DFT results

At the LDA level, a neutral Hf vacancy defect (v$_{Hf}$) (4-fold site) in tetragonal ordered Hf$_{1.5}$Zr$_{0.5}$Mn [P4/mmm, no. 123] (relative to the pure elements, supercell of 24 atoms) (remark: doubtful: it includes the strain energy of another functional's geometry) shows a formation enthalpy of 3.65 eV. At the r²SCAN level, the (10-10) surface of YPo [Fm-3m] (6.3 Å film) shows a density of states N(E) averaged over approximately E$_F$ ± 0.2 eV of 0.756 states/eV per atom. According to AM05, Ga substituting for Si (site 3 of 5) in Ge2Si5C [P3m1] (5% Ga) has a density of states N(E) averaged over approximately E$_F$ ± 0.4 eV of 0.108 states/eV per atom. At the WC level, a P substitutional on S (P$_{S}$) in orthorhombic Cs$_2$PdS$_2$ [Immm, no. 71] (1/14 substitution) (remark: doubtful: it includes the strain energy of another functional's geometry) shows a substitution energy of 1.87 eV. According to LDA, a neutral Ga vacancy defect (v$_{Ga}$) (site 2 of 2) in orthorhombic ordered Sc$_{0.375}$Ga$_{0.375}$Al$_{0.25}$N [Cmm2, no. 35] (relative to the pure elements, supercell of 32 atoms) (remark: doubtful: it includes the strain energy of another functional's geometry) has a formation enthalpy of 7.73 eV. According to HSE06, rhombohedral PtN$_2$O$_2$ [R$\bar{3}$m, no. 166] has a calculated maximum gap around the Fermi energy of 3.324 eV and a calculated energy gap between occupied and unoccupied states of 3.324 eV. According to PET-OMat-S (machine-learned potential), an Al substitutional on Si (Al$_{Si}$) (site 2 of 2) in tetragonal CaSi$_3$ [I4/mmm, no. 139] (1/48 substitution) has a substitution energy of -0.10 eV. At the PBEsol level, monoclinic Ni$_5$S$_5$O$_3$ [Cm, no. 8] shows a formation enthalpy of -0.46 eV atom⁻¹. At the HSE06 level, the orthorhombic ordered Zr$_{0.5}$Ti$_{1.5}$N (010) surface [Amm2, no. 38] (13.9 Å slab) shows a density of states N(E) averaged over approximately E$_F$ ± 0.2 eV of 0.382 states/eV per atom. At the HSE06 level, a Sr substitutional on Nb (Sr$_{Nb}$) in beta-niobium subcarbide (1/18 substitution) shows a density of states N(E) averaged over approximately E$_F$ ± 0.4 eV of 0.418 states/eV per atom. At the v2-sregTM level, Cl substituting for C (next to 3 Ti and 3 V) in Ti4VAl2C3 [R-3m] (1 in 12) shows a density of states N(E) averaged over approximately E$_F$ ± 0.4 eV of 0.449 states/eV per atom. According to r²SCAN, Re substituting for Bi in La2BiO2 [I4/mmm] (1 in 5) has a density of states N(E) averaged over approximately E$_F$ ± 0.4 eV of 0.090 states/eV per atom, a spin polarization around the Fermi energy of -15.15 %, a total magnetization of the cell of 3 μ_B and a largest local spin magnetic moment μ$_{spin}$ of 2.664 μ_B.